NiAu (P4/nmm) | r²SCAN | gold electric field gradient (Vzz): 2.33 ×10²¹ V/m² | η of the EFG at Au: 0.00
Ni₄IrGa₅ (P4/mmm) | r²SCAN | iridium electric field gradient (Vzz): 8.55 ×10²¹ V/m² | η of the EFG at Ir: 0.00 | modulus of the iridium nuclear quadrupole coupling e²Qq/h: 169 MHz | highest Ir NQR frequency: 84.3 MHz
CsTlHgSe2 (P2/c) | r2SCAN+rVV10 | mercury electric field gradient (Vzz): -62.1 ×10²¹ V/m² | η of the EFG at Hg: 0.07 | modulus of the mercury nuclear quadrupole coupling e²Qq/h: 581 MHz | highest Hg NQR frequency: 291 MHz
Ba₂MgPt₂ (Ibam) | r²SCAN | platinum electric field gradient (Vzz): -15.5 ×10²¹ V/m² | η of the EFG at Pt: 0.90
Sc₅AuAl₄ (P4/mmm) | r²SCAN | gold electric field gradient (Vzz): -4.50 ×10²¹ V/m² | η of the EFG at Au: 0.00 | modulus of the gold nuclear quadrupole coupling e²Qq/h: 59.6 MHz | highest Au NQR frequency: 29.8 MHz
PtAuSe₄ (C2/m) | r2SCAN+rVV10 | gold electric field gradient (Vzz): -11.7 ×10²¹ V/m² | η of the EFG at Au: 0.13 | modulus of the gold nuclear quadrupole coupling e²Qq/h: 155 MHz | highest Au NQR frequency: 77.9 MHz
SrEuAu₂Sb₂ (P3̄m1) | r2SCAN+rVV10 | europium electric field gradient (Vzz): 0.73 ×10²¹ V/m²
Mg₃IrGa₃Ge₂ (P6̄2m) | r²SCAN | iridium electric field gradient (Vzz): 12.4 ×10²¹ V/m² | η of the EFG at Ir: 0.00